Calculated properties

formula, space group, system, lab value, theory, calculated band gap [eV]
ruthenium monophosphide, -, "(100) film, ca. 8 Å thick", -, DFT (PBEsol), 0.00
orthorhombic Mo₂Re(001) surface, "Fmmm, No. 69", 13.2 Å thick film, "bulk Mo2Re (phase not stated): band gap = 0 eV (a metal, no gap)", DFT (LDA), 0.00
PbS, -, "(001) film, about 15 Å thick, with Cd for the outermost Pb", -, hybrid DFT (HSE06), 0.16
ZrCoBi, F-43m, -, -, hybrid DFT (HSE06), 1.30